DFT results

| formula | symmetry | theory | remark | energy of mixing ΔE_mix (reference states: Mg3HgSSe3 and Zn3HgSSe3, both in space group Pm) [meV/atom] |
|---|---|---|---|---|
| HgZn2MgSSe3 | Pm | HSE | doubtful: it includes the strain energy of another functional's geometry | 1.671 |